As2LiO7Sc in #5, F at the O position (FO) (site 1 of 4), 1 in 21 by HSE06 → theoretical widest gap near the Fermi level 4.162 eV, theoretical gap between filled and empty levels 0.000 eV
Al5Ni3Pt2 in #123 by HISS → density of states within about 0.2 eV of the Fermi level 0.274 states/eV per atom
Au3CuIn, thin (100)-oriented layer, about 8 Å thick (on the ordered crystal's own axes) by r2SCAN → work function 4.56 eV
(110) Sr2Zn3 surface in #64, 9.9 Å film by PBEsol → surface energy 0.66 J/m²
(110) Al2PSb surface in #122, 4.1 Å film by HSE06 → surface energy 0.60 J/m²
(010) Au4HfSc surface in #12, 3.5 Å film by HSE12s → work function 4.25 eV
AlGa5N6 in #25, neutral vacant Ga site (VGa) (site 2 of 3), 48-atom cell by r2SCAN → mean outward shift of the defect site's first shell of neighbours 0.185 Å, largest shift of a host atom 0.208 Å
InZr3, thin (0001)-oriented layer, about 10 Å thick, with Sn for the outermost In by LDA → work function 4.37 eV
Zr2Ni2Ag in P4/mbm, (100) surface, 10.5 Å film by LDA (remark: doubtful: the average over energy may be far from the value at the Fermi level itself, and can even change the other way) → density of states within about 0.2 eV of the Fermi level 0.750 states/eV per atom
BiI2Br in P1 by SCAN+rVV10 → formation energy -0.77 eV per atom
CaPdAs2 in Cmcm by PET-OMat-S (machine-learned potential) → lowest optical phonon at the zone centre (negative if imaginary) 50.80 cm⁻¹
(010) Cl4Cu2KLi surface in #23, 11.0 Å film by HISS → theoretical band gap 4.80 eV
ReTe2, thin (001)-oriented layer, about 13 Å thick, with Se for the outermost Te by HSE06 (remark: doubtful: this k-mesh is coarse for a metal) → work function 5.13 eV
Al3Fe4Ta in #123 by HSE06 (remark: doubtful: it includes the strain energy of another functional's geometry) → formation energy -0.02 eV per atom
Pd3Sb2 in Ibam, (010) surface, 16.3 Å film by r2SCAN → work function 4.61 eV
A15 Nb3Al in Pm-3n by LDA → density of states within about 0.4 eV of the Fermi level 1.262 states/eV per atom